DFT results

When CuSr2Sb (I4/mmm) is calculated with r²SCAN, the elastic constant C44 is 18.92 GPa, the Poisson's ratio (Hill average) is 0.243, the longitudinal speed of sound in a polycrystal is 3.693 km/s, the transverse speed of sound in a polycrystal is 2.151 km/s and the elastic Debye temperature is 228.2 K. We ran PBEsol on GaCoMnNb (F-43m) and found that its elastic constant C44 is 114.5 GPa, its Poisson's ratio (Hill average) is 0.297, its longitudinal speed of sound in a polycrystal is 6.366 km/s, its transverse speed of sound in a polycrystal is 3.422 km/s and its elastic Debye temperature is 488.1 K. When Cs2CaI2Cl2 (I4/mmm) is calculated with PET-MAD-S 1.6 (machine-learned potential), the elastic constant C44 is 4.55 GPa, the highest zone-centre vibration of the computed cell is 246.6 cm⁻¹, the Poisson's ratio (Hill average) is 0.301, the longitudinal speed of sound in a polycrystal is 2.562 km/s, the transverse speed of sound in a polycrystal is 1.368 km/s and the elastic Debye temperature is 126.5 K. We ran PBEsol on AuAsO4 (I-4) and found that its elastic constant C44 is 27.04 GPa, its Poisson's ratio (Hill average) is 0.242, its longitudinal speed of sound in a polycrystal is 3.721 km/s, its transverse speed of sound in a polycrystal is 2.171 km/s and its elastic Debye temperature is 299.8 K. When Cd5S3Te2 (R3m) is calculated with PET-MAD-S 1.6 (machine-learned potential), the elastic constant C44 is 13.44 GPa, the Poisson's ratio (Hill average) is 0.356, the longitudinal speed of sound in a polycrystal is 3.636 km/s, the transverse speed of sound in a polycrystal is 1.721 km/s and the elastic Debye temperature is 187.8 K. When NiCuLaGe2 (P4/nmm) is calculated with MACE-MPA-0 (machine-learned potential), the elastic constant C44 is 56.91 GPa, the Poisson's ratio (Hill average) is 0.280, the longitudinal speed of sound in a polycrystal is 4.516 km/s, the transverse speed of sound in a polycrystal is 2.498 km/s and the elastic Debye temperature is 316.6 K. We ran MACE-MPA-0 (machine-learned potential) on InRh5Ta4 (P4/mmm) and found that its elastic constant C44 is 75.46 GPa, its Poisson's ratio (Hill average) is 0.346, its longitudinal speed of sound in a polycrystal is 4.570 km/s, its transverse speed of sound in a polycrystal is 2.219 km/s and its elastic Debye temperature is 293.3 K. We ran PET-OMat-S (machine-learned potential) on MnPdAl2 (P4/mmm) and found that its elastic constant C44 is 93.86 GPa, its Poisson's ratio (Hill average) is 0.323, its longitudinal speed of sound in a polycrystal is 5.844 km/s, its transverse speed of sound in a polycrystal is 2.991 km/s and its elastic Debye temperature is 415.2 K. We ran MACE-MPA-0 (machine-learned potential) on MoCs2OCl5 (I4mm) and found that its elastic constant C44 is 3.45 GPa, its Poisson's ratio (Hill average) is 0.330, its longitudinal speed of sound in a polycrystal is 1.925 km/s, its transverse speed of sound in a polycrystal is 0.969 km/s and its elastic Debye temperature is 102.6 K. We ran MACE-MPA-0 (machine-learned potential) on GaZn2Sc (P4/mmm) and found that its elastic constant C44 is 59.71 GPa and its Poisson's ratio (Hill average) is 0.256. When ZnHg2STe2 (P3m1) is calculated with PET-MAD-S 1.6 (machine-learned potential), the elastic constant C44 is 13.33 GPa, the Poisson's ratio (Hill average) is 0.338, the longitudinal speed of sound in a polycrystal is 3.099 km/s, the transverse speed of sound in a polycrystal is 1.531 km/s and the elastic Debye temperature is 165.0 K. We ran r²SCAN on AgCuGa2Se4 (I-4) and found that its elastic constant C44 is 31.95 GPa, its Poisson's ratio (Hill average) is 0.332, its longitudinal speed of sound in a polycrystal is 4.143 km/s, its transverse speed of sound in a polycrystal is 2.079 km/s and its elastic Debye temperature is 243.1 K. We ran PBEsol on Hf4GeSi (P4/mcc) and found that its elastic constant C44 is 121.5 GPa, its Poisson's ratio (Hill average) is 0.217, its longitudinal speed of sound in a polycrystal is 4.792 km/s, its transverse speed of sound in a polycrystal is 2.880 km/s and its elastic Debye temperature is 358.7 K. When Au3NiAs8 (R-3) is calculated with MACE-MPA-0 (machine-learned potential), the elastic constant C44 is 38.90 GPa and the Poisson's ratio (Hill average) is 0.325. We ran Stillinger-Weber (force field) on Zn3CdSe3Te (P3m1) and found that its elastic constant C44 is 22.63 GPa, its Poisson's ratio (Hill average) is 0.315, its longitudinal speed of sound in a polycrystal is 4.354 km/s, its transverse speed of sound in a polycrystal is 2.265 km/s and its elastic Debye temperature is 257.3 K. We ran MACE-MPA-0 (machine-learned potential) on CuPdSr2As2 (P-6m2) and found that its elastic constant C44 is 29.31 GPa, its Poisson's ratio (Hill average) is 0.271, its longitudinal speed of sound in a polycrystal is 4.195 km/s, its transverse speed of sound in a polycrystal is 2.353 km/s and its elastic Debye temperature is 272.1 K. When Hf4AlC2Se (P-6m2) is calculated with MACE-MPA-0 (machine-learned potential), the elastic constant C44 is 107.3 GPa, the Poisson's ratio (Hill average) is 0.239, the longitudinal speed of sound in a polycrystal is 5.167 km/s, the transverse speed of sound in a polycrystal is 3.025 km/s and the elastic Debye temperature is 392.9 K. When MnLiKCl6 (P312) is calculated with PET-OMat-S (machine-learned potential), the elastic constant C44 is 6.55 GPa, the Poisson's ratio (Hill average) is 0.297, the longitudinal speed of sound in a polycrystal is 3.248 km/s, the transverse speed of sound in a polycrystal is 1.747 km/s and the elastic Debye temperature is 193.0 K. We ran EAM (force field) on NiPdCo2 (P3m1) and found that its elastic constant C44 is 51.46 GPa and its Poisson's ratio (Hill average) is 0.345. When Sr2Sb2Te (I4/mmm) is calculated with SevenNet-0 (machine-learned potential), the elastic constant C44 is 1.75 GPa and the Poisson's ratio (Hill average) is 0.380. When Mo3V8Hf (P3m1) is calculated with PET-OMat-S (machine-learned potential), the elastic constant C44 is 54.34 GPa, the highest zone-centre vibration of the computed cell is 383.5 cm⁻¹, the Poisson's ratio (Hill average) is 0.353, the longitudinal speed of sound in a polycrystal is 5.679 km/s, the transverse speed of sound in a polycrystal is 2.704 km/s and the elastic Debye temperature is 368.6 K. When Mn2SrF6 (P-31m) is calculated with PET-OMat-S (machine-learned potential), the elastic constant C44 is 33.56 GPa, the Poisson's ratio (Hill average) is 0.327, the longitudinal speed of sound in a polycrystal is 5.019 km/s, the transverse speed of sound in a polycrystal is 2.542 km/s and the elastic Debye temperature is 337.5 K. When Nb2CoAl3 (P63/mmc) is calculated with MACE-MPA-0 (machine-learned potential), the elastic constant C44 is 86.82 GPa, the Poisson's ratio (Hill average) is 0.264, the longitudinal speed of sound in a polycrystal is 6.830 km/s, the transverse speed of sound in a polycrystal is 3.870 km/s and the elastic Debye temperature is 519.1 K. When Al3RhRu3Ti (P4mm) is calculated with SevenNet-0 (machine-learned potential), the elastic constant C44 is 64.56 GPa, the Poisson's ratio (Hill average) is 0.360, the longitudinal speed of sound in a polycrystal is 6.043 km/s, the transverse speed of sound in a polycrystal is 2.828 km/s and the elastic Debye temperature is 394.5 K.